Computed values

## 4H-AlN [P63mc], (20-21) facet
r²SCAN results
remark: may be polar
γ_surf: 3.1 J/m^2

## CsAgZrTe2S [P21/m], (110) facet
r2SCAN+rVV10 results
γ_surf: 0.5 J/m^2

## V3WRe4OsAl [I4/mmm], (001) facet
r²SCAN results
γ_surf: 3.5 J/m^2

## BaTcO3 [P63/mmc], (10-10) facet
r²SCAN results
γ_surf: 1.0 J/m^2

## LaNi2Ir3 [P6/mmm], (10-11) surface, no spin
GGA-PBEsol results
γ_surf: 2.4 J/m^2

## Cr3RuO6 [C2], (10-1) surface
r²SCAN results
γ_surf: 1.6 J/m^2

## KHg4Ga5S12 [P1], (010) surface
r²SCAN results
γ_surf: 0.3 J/m^2

## Zn2Ge3O8 [Cmc21], (110) facet
r²SCAN results
γ_surf: 1.2 J/m^2